Computed values

Cl diffusion along the Σ5 (210)[001] symmetric tilt grain boundary in fcc Ag was studied in RPBE (remark: the same calculation in r2SCAN missed its lab check), where its energy change on segregation from the lowest-energy site in bulk Ag (negative if energetically favourable) equals -0.59 eV.